First-principles data

| crystal | theory | result |
|---|---|---|
| ITW-type SiGeO4 with 12 CF2 bridges | PBE-D4 | stiffness under even strain 30.4 GPa; static permittivity 4.57; density 2.76 g/cm³ |
| Zn ZIF with Cl at position 2 and H at 4 and 5 | PBE-D3 | stiffness under even strain 8.96 GPa; static permittivity 2.08; density 1.07 g/cm³ |
| TON-SiO2 (8 –CF2– linkers) | PBE-D4 | stiffness under even strain 43.8 GPa; static permittivity 3.96; binding of H2O 29.8 kJ/mol |